formula & symmetry & system & functional & remark & result \\
\hline
AlH3 + AsH3 dissociation channel of the isolated AlH3(AsH3) molecule & - & - & PBE0-D3(BJ)//ωB97X-D3(BJ) & not checked against measurements & bond dissociation energy (BDE) at 0 K 0.53 eV \\
ruthenium & P63/mmc & Te substituting for Ru at the I2 intrinsic stacking fault on (0001) & DFT (r2SCAN) & this method missed its lab check; the reference site may not be converged & Δγ per 1% of sites (dilute random solution estimate) -52.8 mJ/m² \\
amorphous phase of In-Ga-Zn-O with 5:1:3 cation stoichiometry & - & O atom (bonded to 3 In and 1 Zn; 2.80 Å from the defect) at an O vacancy (charge 0; the missing O was bonded to 3 In and 1 Zn; nearest metals In at 1.7 Å, In at 1.9 Å, Zn at 2.2 Å, In at 2.7 Å and In at 3.5 Å) & HSE06 on r2SCAN geometries & such values missed their lab check; a learned potential made the glass; the sign means little, as η is near 1 & electric quadrupole coupling constant C_Q of the O-17 nucleus 1.58 MHz \\
monoclinic hafnium oxide & P21/c & La–H complex (La_Hf–H_i), charge +1, spin 1/2, about C1 symmetry, nucleus: Hf with 7 O at 2.02 to 2.47 Å, 2.05 Å from the atom with the most spin & DD-PBE0 on HSE06 geometries & - & N↑ − N↓ in the atom's Voronoi cell -0.013 electrons \\
the gas-phase ion-pair formation e⁻ + Te(OH)(OiPr) → Te(OiPr)⁺ + OH⁻ + e⁻ & - & - & r2SCAN-D4//ωB97X-D3(BJ) & not checked against measurements & thermochemical threshold Eth(0 K) 9.08 eV \\
rhombohedral Bi2Te3 & R-3m & Ga on Bi's site, in the growth that favours it most, with chemical potentials relative to the elements of -0.58 eV for Ga and -0.3 eV for Bi & r2SCAN+rVV10 with HSE06 band edges & not checked against measurements & formation energy at the VBM for charge state 0 0.63 eV; formation energy at the VBM for charge state -1 1.32 eV; formation energy at the VBM for charge state -2 2.00 eV; formation energy with the Fermi level at midgap 0.63 eV \\
low-cristobalite SiO2(101) with surface Si–CH3 species at an areal density of 4.9 nm⁻² & - & surface O atom (bonded to 2 Si, and to Al of the adsorbate; 1.5 Å below the adsorbate-free surface's top heavy atom) beside intact adsorbed AlCl3, adsorbed at an areal density of 0.61/nm² & r2SCAN on r2SCAN+rVV10 geometries & - & Bader charge on O in the ground state -1.67 e; Bader charge of O with the core hole (hole charge included) -0.97 e \\
cyclo[C(CHCH3)CHCHCHCH] adsorbed on Mo(110) & - & - & optB88-vdW//rev-vdW-DF2 & the same calculation in rev-vdW-DF2 missed its lab check & energy of adsorption (negative = exothermic) -3.50 eV; E_f (vs. CH4(g), H2(g)) 4.72 eV \\
entrance-channel complex of the gas-phase C6H5NH2 + Si(OCH3)(OSiH3)3 → CH3OH + Si(OSiH3)3(NHC6H5) reaction & - & singlet; second reactant: a molecular model of a methoxy group; surface modeled: silica & ωB97M-V//ωB97X-D3(BJ) & not checked against measurements & enthalpy at 298 K with respect to the infinitely separated reactants -31.4 kJ/mol \\
the gas-phase dissociative ionization e⁻ + YCp → Y + Cp⁺ + 2 e⁻ & - & - & PBE0-D3(BJ)//ωB97X-D3(BJ) & not checked against measurements; a ground state's spin is unsure; an atom's spin-orbit lowering may be too small & thermochemical threshold Eth(0 K) 12.21 eV \\
YPd2Si2 (yttrium palladium silicide) & I4/mmm & (101) single crystal, transport along [010], fully diffuse surface scattering (p = 0) & r2SCAN + a Boltzmann size-effect model & not checked against measurements; its bulk resistivity comes from a calculation that missed its lab check & ρ_film (5 nm, 295 K) 38.0 μΩ·cm; ρ_film (10 nm, 295 K) 29.1 μΩ·cm; ρ_film (20 nm, 295 K) 24.5 μΩ·cm \\
one Na atom on free-standing monolayer 1T-TiS2 with two S vacancies, one in each face and as close as they can be & - & - & RPBE on r2SCAN+rVV10 geometries & the same calculation in r2SCAN+rVV10 missed its lab check; includes a lasting relaxation of the sheet; the empty opening is metastable & E_ads at the most favorable site, referenced to the isolated atom, positive for binding 2.53 eV; ETS − E_free atom for penetration through the sheet -0.56 eV; ΔE_min (ref. adatom on pristine sheet) 0.06 eV; energy change from an adatom on the pristine sheet to the transition state for crossing the sheet 2.03 eV \\
CsCl-type ruthenium aluminide & - & Re substituting for Ru (Re_Ru) & DFT-PBEsol & not checked against measurements & change in defect formation energy at -1.5% volumetric strain under hydrostatic deformation 38 meV; change in defect formation energy at +1.5% volumetric strain under hydrostatic deformation -36 meV; E_f(ε) − E_f(0) for biaxial strain ε = -2% in the (001) plane 57 meV; E_f(ε) − E_f(0) for biaxial strain ε = +2% in the (001) plane -58 meV; formation energy relative to the unstrained crystal at -1% strain under [100] uniaxial stress 9 meV; formation energy relative to the unstrained crystal at +1% strain under [100] uniaxial stress -8 meV \\
gas-phase reaction SiH4 + H2O → SiH3(OH) + H2 & - & - & PBE0-D3(BJ) & - & molar enthalpy of reaction, Δ_rH_m, at 298 K -60.8 kJ/mol; ΔS_rxn at 298 K and 1 bar -5 J/(mol K) \\
reaction CH2N* → HCN* + H* on Si-terminated ZrSi2(021) (axes c < a < b) & - & - & harmonic transition-state theory on r2SCAN+rVV10//rev-vdW-DF2 & the same calculation in rev-vdW-DF2 missed its lab check on barriers & log10 k_fwd (s⁻¹) at 200 °C 2.1; log10 k_fwd (s⁻¹) at 300 °C 3.9; log10 k_fwd (s⁻¹) at 400 °C 5.3; lg(k_rev/s⁻¹) at 300 °C, site-normalised, unit coverages 3.9 \\
gas-phase dissociative electron attachment e⁻ + Hf(NMe2)2(NEtMe) → Hf(NMe2)(NEtMe) + NMe2⁻ & - & - & ωB97M-V//ωB97X-D3(BJ) & not checked against measurements & thermochemical threshold Eth(0 K) 3.27 eV \\
product complex of the gas-phase reaction Ru(C6H6)(chd) + Si(O)(OSiH3)3 → Ru(cyclo[CH2CHCHCHCHCH])(C6H6) + Si(OH)(OSiH3)3 & - & doublet; second reactant: a molecular model of a non-bridging oxygen, which is an Si-O radical; surface modeled: silica; chd: 1,3-cyclohexadiene & r2SCAN-D4//ωB97X-D3(BJ) & not checked against measurements & enthalpy at 298 K with respect to the infinitely separated reactants -190.6 kJ/mol \\
aqueous cleavage of the Si-O bond of Si(OH)2F-OSi(OH)3 (a cluster model of SiO2) by water (helped by NH4⁺) & - & extra explicit waters: 3, etchant: 1 M, mechanism: associative & r2SCAN-D4/SMD//B3LYP-D4 & this method missed its lab check & free energy of activation ΔG_act (25 °C, max. rise from reactants or any prior minimum) 50.5 kJ/mol; log10 of the per-bond transition state theory rate in s⁻¹ at 25 °C in 1 M etchant 4.0 \\
a free-standing (101) film of 4 cation layers cut from anatase (I41/amd) TiO2 & - & 2×1 cell, with 2 H2O taken up on each face per 39 Å² cell & r2SCAN on r2SCAN+rVV10 geometries & not checked against measurements; sensitive to the arrangement of H & absolute vacuum-level difference between the two surfaces 0.01 eV \\
4H-silicon carbide & P63mc & Ru substituting for Si (Ru_Si), Wyckoff 2b site, 4-fold coordinated by C, mean neighbour distance 1.89 Å & r2SCAN with HSE06 band edges & - & zero-phonon line energy E_ZPL for capture of an electron by the defect with charge +1 2.22 eV; Franck-Condon shift dFC for capture of an electron by a center of charge +1 0.25 eV; mean phonon energy Eph for capture of an electron by the +1 charge state 87 meV; Huang–Rhys factor S (lower bound, electron capture, q = +1) 2.8; classical activation energy for non-radiative electron capture by a centre of charge +1 3.98 eV; 300 K emission peak width (FWHM) for capture of a CBM electron by the +1 charge state 0.36 eV \\
an N dangling bond (backed by two Si) with added H near the interface of Si3N4 on Si(001) & - & 4.1 Å into the amorphous Si3N4 from interface 2 & hybrid DFT (HSE06) & one site in one model; a lower structure may be missing; not checked against measurements & passivation reaction energy referenced to molecular H2 (EF at Si mid-gap, negative = exothermic) -1.49 eV \\
amorphous In-Ga-Zn oxide (In:Ga:Zn = 4:2:3) & - & O atom (of a hydroxyl; neighbours In at 2.20 Å (which has 5 O), In at 2.25 Å (5 O); H at 0.972 Å; 0.97 Å from the defect) at an O vacancy holding two H (charge +2; as one H on metal and a hydroxyl; the missing O was bonded to 4 In; nearest metals In at 2.1 Å, In at 2.3 Å, In at 2.6 Å, In at 2.6 Å and In at 3.3 Å) & LAK on r2SCAN geometries & such values missed their lab check; a learned potential made the glass & electric quadrupole coupling constant C_Q of the O-17 nucleus -6.31 MHz; EFG asymmetry parameter η 0.47 \\
diffusion of the Al vacancy along the coincidence interface of RuAl(110) with Ta-terminated WC-type TaN(0001) & - & lattices matched 6:10 by surface cells, in-plane rotation 24.7°, TaN lattice strained to fit by 1.6% and -0.5% & DFT (r2SCAN) & this method missed its lab check; an idealized interface; not relaxed in its magnetic state & lowest-direction migration energy relative to bulk 0.41 eV; migration barrier in the easiest direction minus the bulk's, plus the segregation energy -0.62 eV \\
w-GaN with a 180° domain wall on (21-30) & - & IDB* wall with one kink per 2.5 unit cells, moving by kink propagation, +3% biaxial strain in the basal plane & r2SCAN+rVV10 & not checked against measurements; small changes of the gap are unreliable & calculated E_gap (of a single domain, on the supercell's k-mesh) 2.0 eV; calculated E_gap (with the walls, on the supercell's k-mesh) 1.9 eV; valence-band edge shift with respect to the single domain 0.03 eV; CBM shift with respect to the single domain 0.01 eV \\
Si(100)-(2×1), with one H on each dimer atom & - & band of the Si-H stretch of SiH bonded to three Si (2 modes per cell) at the reacting site after the step Si-H* + Si(nPr)Cl3 → Si-Si(nPr)Cl2* + HCl, 1.2 nm² cell & r2SCAN+rVV10 & not checked against measurements; this method's intensities are noisy on Si and Ge, and weak ones by twofold or more; the product may have lower forms & integrated IR absorption intensity per cell, polarised along the surface normal 16 km/mol \\
gaseous GeH2(NMe2)⁺ & - & cation of: (dimethylamido)dihydridogermanium & ωB97M-V//ωB97X-D3(BJ) & - & lowest-energy spin multiplicity 1 \\
product complex of the gas-phase reaction Si(CH3)3(N(CH3)2) + Si(O)(OSiH3)3 → Si(CH3)3(N(CH2)(CH3)) + Si(OH)(OSiH3)3 & - & doublet; second reactant: a molecular model of a non-bridging oxygen, which is an Si-O radical; surface modeled: silica & ωB97X-D3(BJ) & - & length of the C–H bond that is cleaved in the reaction 1.97 Å; C-H Mayer bond order (bond broken by the reaction) 0.20; separation of the oxygen and hydrogen atoms between which the reaction forms a bond 0.98 Å; MBO(O–H) for the bond formed during the reaction 0.84 \\
HfO2:Sr (Pca2₁, 3.12% cation-site substitution, 1.56% of O sites vacant for charge balance) & - & (111)-oriented film at -1% epitaxial strain, biaxial, one Hf31SrO63 special quasirandom structure, uniform switching through the t-phase & DFT (LDA) & the same calculation in r2SCAN+rVV10 missed its lab check; the tetragonal structure is distorted; real films switch at far lower fields & Ec (intrinsic, max. path slope, forward) 21.9 MV/cm; intrinsic coercive field from max. dE/dP along the path, backward switching 16.8 MV/cm \\
CH3C(CH2)OH on the (211) surface of rhodium & - & - & rev-vdW-DF2 & - & ΔZPE of adsorption 0.02 eV; net QTAIM charge on the adsorbate 0.00 e; work function change upon adsorption at one adsorbate per 1.07 nm² -0.60 eV; highest harmonic vibrational frequency of the adsorbate 3471 1/cm \\
interstitial hydrogen in amorphous indium gallium zinc oxide (In:Ga:Zn = 1:1:2) & - & S7 (162-atom structural model) & DFT (r2SCAN) & a learned potential made the glass; the activation energy is too high, to judge by measurements; corrected for the glass's own relaxation & Em (long-range, from the deepest site), q = +1 1.25 eV \\
sublimation 1/2 Al2(C3H7S)6(s) → AlC9H21S3(g) (C3H7S has SMILES CC(C)[S-]) & - & molecular crystal, space group P-1, 1 formula unit per primitive cell, an ordered model of a disordered crystal & rev-vdW-DF2 & this method missed its lab check on differences between like compounds; this functional's sublimation energies depend on the pseudopotentials & static sublimation energy without vibrational contributions 175.8 kJ/mol; estimated sublimation enthalpy ΔH_sub at 298 K (static ΔE_sub − 2RT) 170.9 kJ/mol \\
amorphous MoO3 with 4.1 OH per nm² (a model of molybdenum's native oxide), carrying the product of O-H* + MoO2Cl2 → O-MoO2Cl* + HCl & - & reaction MoO2Cl* + H2 → MoHOCl(OH)*, 1.46 nm² periodic slab model & r2SCAN+rVV10 & one patch of a glass that a learned potential made; the precursor's own reaction is doubtful & Bader partial charge on the reacting Mo atom in the transition-state structure 2.57 e; Bader partial charge on the reacting O atom in the transition-state structure -0.87 e \\